Q: What does r²SCAN ΔSCF on r²SCAN+rVV10 geometries give for a surface Si atom (bonded to 3 N, and to F of the adsorbate; 0.2 Å below the adsorbate-free surface's top heavy atom; Si-N 1.72 to 1.75 Å, Si-adsorbate F 1.58 Å) beside reacted octafluorocyclobutane (split into C4F5 (on N and Si) and 3 × F (on Si)) on bare β-Si3N4(0001) (coverage 0.67 per nm²) (remark: its lab check passed, but had no case like this; the surface is metastable, as it has a lower form; other products may be lower)?
A: The Si 2p3/2 binding energy (referenced to the vacuum level of the adsorbate-free surface, calibrated to one measured line) is 107.95 eV, the Si 2p3/2 binding energy shift relative to the substrate peak is 1.14 eV, the initial-state contribution to the substrate-referenced silicon 2p3/2 binding-energy shift is 0.86 eV and the final-state component of the Si 2p3/2 CLS (referenced to the substrate line) is 0.28 eV.

Task: estimate the HSE06 ΔSCF on r²SCAN+rVV10 geometries result for a surface Si atom (bonded to Cl, Si and Ge, and to 2 O of the adsorbate; 1.3 Å below the adsorbate-free surface's top heavy atom) beside reacted H2O2 (split into 2 × OH (on Si)) on Cl:Si0.5Ge0.5(100)-(2×1) with both atoms of every dimer singly Cl-terminated (surface coverage 0.82 nm⁻²) (remark: one random arrangement of the alloy; other products may be lower).
Answer: Si 2p3/2 binding energy (referenced to the vacuum level of the adsorbate-free surface, calibrated to one measured line) 107.16 eV and Si 2p3/2 binding energy shift relative to the substrate peak 1.72 eV

Task: estimate the HSE06 ΔSCF on r²SCAN+rVV10 geometries result for a surface Si atom (bonded to 4 Si; 1.9 Å below the adsorbate-free surface's top heavy atom; one of 2 alike) beside reacted AlMe3 (split into C2H6Al (on Si) and CH3 (on Si)) on (2×2) adatom and rest-atom reconstruction of bare Si(111) (surface coverage 0.65 nm⁻²) (remark: its lab check passed, but had no case like this; the real surface's full reconstruction is left out; other products may be lower).
Answer: Si 2p3/2 binding energy (referenced to the vacuum level of the adsorbate-free surface, calibrated to one measured line) 104.09 eV and Si 2p3/2 binding energy shift relative to the substrate peak -0.02 eV

Task: estimate the r²SCAN ΔSCF on r²SCAN+rVV10 geometries result for a Si atom (in SiH3; bonded to 3 H, and to O of the surface) of reacted SiH3Cl (split into SiH3 (on O) and Cl (on Hf)) on bare (-111) surface of monoclinic HfO2 (surface coverage 0.76 nm⁻²) (remark: its lab check passed, but had no case like this; other products may be lower).
Answer: Si 2p3/2 binding energy (referenced to the vacuum level of the adsorbate-free surface, calibrated to one measured line) 106.58 eV

Q: What does PBEsol ΔSCF on r²SCAN+rVV10 geometries give for a surface Si atom (bonded to H, O and 2 C, and to B of the adsorbate; 1.5 Å below the adsorbate-free surface's top heavy atom) beside reacted BH3 (turned into CH6B (with CH3 from the slab, on Si)) on α-cristobalite SiO2(101) surface with 2.4 OSi(CH3)3 and 2.4 OH groups per nm² (surface coverage 0.61 nm⁻²) (remark: its lab check passed, but had no case like this; one of several forms of this termination; other products may be lower)?
A: The Si 2p3/2 binding energy (referenced to the vacuum level of the adsorbate-free surface, calibrated to one measured line) is 106.72 eV and the Si 2p3/2 binding energy shift relative to the substrate peak is -0.87 eV.

Q: What does PBEsol ΔSCF on r²SCAN+rVV10 geometries give for a Si atom (in Cl3Si; bonded to 3 Cl, and to Ge of the surface; one of 2 alike) of the adsorbed product of the step Si2Cl6 → SiCl3* + SiCl3* (SiCl3 = trichlorosilyl) on bare Ge(100), with buckled dimers (p(2×2)) (coverage 0.78 per nm²) (remark: its lab check passed, but had no case like this; the product may have lower forms)?
A: The Si 2p3/2 binding energy (referenced to the vacuum level of the adsorbate-free surface, calibrated to one measured line) is 106.77 eV.